Calculated properties

RuPt2Au2 (R-3m); r2SCAN; mass density: 18.59 g/cc; E_hull (compound itself excluded from the hull): 70 meV per atom; atomisation energy per atom: 4.85 eV atom⁻¹; D(E_F): 0.77 per eV per atom
monoclinic Na7EuBe8SiO4(AsO4)7 (C2); r2SCAN; mass density: 3.53 g/cc; E_hull (compound itself excluded from the hull): 19 meV per atom; atomisation energy per atom: 4.99 eV atom⁻¹
monoclinic Mg3Cd4Zn8SnSe16 (Pm); HSEsol; mass density: 5.07 g/cc
hexagonal Pt-Ag-Sn compound Pt3AgSn4 (P63/mmc); r2SCAN; mass density: 11.58 g/cc; E_hull (compound itself excluded from the hull): 51 meV per atom; atomisation energy per atom: 4.54 eV atom⁻¹; D(E_F): 0.35 per eV per atom